Crystal, Case, Functional, Remark, Internuclear distance of the fluorine-carbon bond [Å], z coordinate relative to the highest non-hydrogen atom of the slab without adsorbate [Å]
clean (100) surface of germanium with p(2×2) ordering of buckled dimers, "F atom (bonded to C; one of 6 alike) of intact adsorbed hexafluoroacetylacetone (enol), coverage = 0.78/nm2", r²SCAN+rVV10, -, 1.34, 1.5
"bare cubic TaN(100), distorted", "F atom (in CF2; bonded to C; one of 2 alike) of reacted CF3 (split into CF2 (on Ta) and F (on Ta)), coverage 0.65 per nm²", r²SCAN+rVV10, "the thin slab distorts; the surface is metastable, as it has a lower form; other products may be lower", 1.38, 2.3
pristine (-111) facet of m-ZrO2, "F atom (bonded to C; one of 2 alike) of intact adsorbed CHF3, coverage = 0.75/nm2", r²SCAN+rVV10, -, 1.32, 3.0